Computed values

crystal, space group, functional, ΔHf [eV per atom], experimental value
V2C, Pbcn, DFT (r2SCAN), -0.56, V2C (phase not stated): formation enthalpy -147.5 kJ/mol (298 K)